With r2SCAN meta-GGA, we obtain for RhCo₃Ag₃Cu (space group P4̄m2) (-2.25% biaxial strain in the (110) plane, other dimensions held) a DOS within ~0.2 eV of EF of 0.812 states/eV per atom, a spin polarisation of the electronic states near the Fermi level of -68.53 % and a largest local spin magnetic moment μ_spin of 2.038 μ_B.
Calculations on Fe₃PtNi₄ (space group C2/m) (-1.5% biaxial strain in the (010) plane) with DFT (PBEsol) yield a magnetization M of 1.39 Bohr magnetons per atom.